Computed values

## PtIn6Ga2O8 (Fm-3m), at 600 K
r2SCAN results
frequency below which heat is carried in 100 nm grains (50%): 60 cm-1
frequency below which heat is carried in 100 nm grains (90%): 138 cm-1

## Y4N2Te2S (C2/m)
r2SCAN results
electronic permittivity: 7.03
ionic permittivity: 8.85
refractive index: 2.65
birefringence: 0.189
reflectance below the gap: 0.205
electronic polarisability: 34.8 Å³ per formula unit

## Na₅SnP₃ (P2₁/c), 300 K
r2SCAN results
median free path (heat carriers): 8.4 nm
median speed (heat carriers): 2.4 km/s
median lifetime (heat carriers): 3.4 ps

## NiSi₂P₃ (Imm2)
r2SCAN results
phonon energy below which half of the resistivity at 77 K lies: 11 meV

## RbHoO₂ (R3̄m)
r2SCAN results
mean phonon frequency (Rb): 100 cm-1
mean phonon frequency (Ho): 139 cm-1
mean phonon frequency (O): 362 cm-1

## SrGa₂Te₄ (Cccm)
r²SCAN+rVV10 results
rms displacement along one axis at 298 K (Sr): 0.131 Å
rms displacement along one axis at 298 K (Ga): 0.116 Å
rms displacement along one axis at 298 K (Te): 0.115 Å

## brownmillerite-type Ca₂Cr₂O₅
r²SCAN+U results
vibrational free energy (50 K): 64 meV/atom
vibrational free energy (100 K): 63 meV/atom
vibrational free energy (200 K): 54 meV/atom
vibrational free energy (298 K): 38 meV/atom
vibrational free energy (600 K): -48 meV/atom
vibrational free energy (1000 K): -219 meV/atom

## CuAl5Se8 (C2), at 600 K
r2SCAN results
frequency below which heat is carried (50%): 36 cm-1
frequency below which heat is carried (90%): 76 cm-1